transition-state theory on optB88-vdW//r2SCAN+rVV10 gives the reaction HfCl4 → HfCl3* + Cl* at a full inhibitor layer of imidazole (bound by imidazole + OH* → C3H3N2* + H2O; 3.3 per nm²) on a-HfO2 with a surface OH coverage of 6.7 per nm² (supercell area 1.19 nm², p_gas = 10 Pa) (remark: not checked against measurements; from a constrained structure, not a true saddle; one patch of a glass that a learned potential made; with estimated vibrations) a log10 of the rate constant of the reaction from the adsorbed state in s⁻¹ (250 °C) of 4.3.
transition-state theory on HSE06-D3(BJ)//r2SCAN+rVV10 predicts that the reaction O-[C5H10F3Si]* + Ru(EtCp)2 → O-Ru(EtCp)* + [C5H10F3Si]EtCp (Ru(EtCp)2 = bis(ethylcyclopentadienyl)ruthenium) at a full inhibitor layer of (dimethylamino)dimethyl(3,3,3-trifluoropropyl)silane (bound by SiMe2(C2H4CF3)(NMe2) + H* → SiC5H10F3* + C2H7N; 2.1 per nm²) on amorphous SiO2 with 4.1 OH per nm² (1.45 nm² cell, gas at 10 Pa) (remark: not checked against measurements; a higher saddle may lie on the way; one patch of a glass that a learned potential made; the slab has a lower form; with estimated vibrations) has a log10 of the rate constant of the reaction from the adsorbed state in s⁻¹ (250 °C) of -24.3.
transition-state theory on optB88-vdW//r2SCAN+rVV10 gives the reaction [C6H12BO2]* + HfCl4 → Cl* + [C6H12BO2]HfCl3* at a full inhibitor layer of pinacolborane (bound by HBpin → BC6H12O2* + ½ H2; 2.7 per nm²) on W (110), bare (supercell area 1.48 nm², p_gas = 10 Pa) (remark: not checked against measurements; from a constrained structure, not a true saddle; the top may be a constrained point on the way into the layer; with estimated vibrations) a log10 of the rate constant of the reaction from the adsorbed state in s⁻¹ (250 °C) of -11.4.